Calculated properties

crystal	system	theory	remark	initial-state Zn 1s core-level binding energy shift relative to the Zn average in the defect-free film [eV]	Zn 1s binding energy shift in the initial-state approximation, relative to the same atom without the defect [eV]
InGaZnO4 (amorphous, quench rate = 270 K/ps)	Zn atom (bonded to 4 O; 2.78 Å from the defect) at interstitial H (charge +1; as a hydroxyl; nearest metals Ga at 2.3 Å, Zn at 2.5 Å, Zn at 2.6 Å, Ga at 2.6 Å and Zn at 2.8 Å)	DFT-r2SCAN	not checked against measurements; a learned potential made the glass; includes a lasting rearrangement of the glass; without the cell's charged background, about 0.2 eV higher per unit of positive charge; with the core hole its sign may differ	-0.54	0.18
amorphous In-Zn oxide (In:Zn = 1:3)	Zn atom (bonded to 4 O; 3.45 Å from the defect) at interstitial H (charge -1; as a hydroxyl; nearest metals Zn at 2.4 Å, Zn at 2.4 Å, In at 2.5 Å, In at 2.6 Å and Zn at 3.4 Å)	DFT-r2SCAN	not checked against measurements; a learned potential made the glass; it may ionize in a larger cell; metals trap two of the electrons, and in HSE06 such forms are almost never as stable as charge +1; without the cell's charged background, about 0.2 eV higher per unit of positive charge; with the core hole its sign may differ	0.33	0.21